Simulation summary

bare ruthenium (0001) substrate compared with AlN(0001) whose uppermost Al sites are 75% NH2-capped and 25% NH3-capped, initial uptake of (ethylcyclopentadienyl)(pyrrolyl)ruthenium with no inhibitor, p_precursor = 10 Pa | transition-state theory on rev-vdW-DF2//r2SCAN+rVV10 (no better than guessing on published processes) (remark: this method missed its lab check on sticking probabilities; first steps on ideal surfaces, not a film's selectivity; this approach missed its lab check on selectivity; uptake on AlN may be too high; uptake on Ru(0001) may be too high) | lg of the substrate-to-substrate uptake rate ratio, Ru(0001) divided by AlN, T = 150 °C: 22.5 | lg of the substrate-to-substrate uptake rate ratio, Ru(0001) divided by AlN, T = 250 °C: 19.0 | lg of the substrate-to-substrate uptake rate ratio, Ru(0001) divided by AlN, T = 350 °C: 16.6